When the (001) surface of β-Ga2O3 (space group C2/m) (11.3 Å film) is calculated with r²SCAN+D3(BJ), the ionization potential (IP) is 7.07 eV. When calcium substituting for lithium in orthorhombic LiC (space group Immm, No. 71) (under -1% of biaxial strain in the (001) plane, 1 in 32) is calculated with PBEsol (remark: doubtful: it includes the strain energy of another functional's geometry), the substitution energy E_sub is 0.51 eV. When trigonal PbGe2Si3C6 (space group P31m, No. 157) is calculated with GFN1-xTB (tight binding), the V/N is 12.4 Å³ per atom. When a (0 1 0)-oriented surface of monoclinic In3AlGa2P3As3 (space group Cm, No. 8) (18.3 Å film) is calculated with r²SCAN+D3(BJ) (remark: doubtful: it includes the strain energy of another functional's geometry), the specific surface energy is 0.69 J m-2.